Calculations on Mo on Hf's site in monoclinic HfO2 [P21/c] (charge -1, spin 3/2, about C1 symmetry, nucleus: O with 3 Hf at 2.08 to 2.13 Å, 2.69 Å from the atom with the most spin) with PBEsol on HSE06 geometries yield an a$_{iso}$(¹⁷O) of -11.7 MHz, a ¹⁷O dipolar hyperfine coupling T (A∥ = a$_{iso}$ + 2T) of -1.85 MHz, a quadrupolar coupling constant χ of oxygen-17 of 1.42 MHz and a net spin within the atom's Voronoi cell of 0.057 electrons.

Calculations on the H interstitial adjacent to a vacancy on the O sublattice in alpha-quartz silica [P3$_2$21, #154] (charge 0, spin 1/2, about C1 symmetry, nucleus: O with 2 Si at 1.62 to 1.63 Å, 1.63 Å from the atom with the most spin) with r2SCAN on HSE06 geometries (remark: this charge is never the stable one; in a test radical the isotropic part was over 25% off the all-electron value) yield an a$_{iso}$(¹⁷O) of -57.3 MHz and a ¹⁷O dipolar hyperfine coupling T (A∥ = a$_{iso}$ + 2T) of -11.5 MHz.

Calculations on a C dopant on an Al site in α-alumina [R$\bar{3}$c, #167] (charge 0, spin 1/2, about C3 symmetry, nucleus: O with 1 C at 1.40 Å and 3 Al at 1.95 to 2.19 Å, 1.4 Å from the atom with the most spin, mean of 3 alike) with HSE06 yield an a$_{iso}$(¹⁷O) of -34.3 MHz, a ¹⁷O dipolar hyperfine coupling T (A∥ = a$_{iso}$ + 2T) of -11.8 MHz, a quadrupolar coupling constant χ of oxygen-17 of -9.26 MHz, a quadrupolar asymmetry parameter η$_Q$ of 0.23, a net spin within the atom's Voronoi cell of 0.060 electrons and a site-projected net spin of s character (PAW sphere) of 0.003 electrons.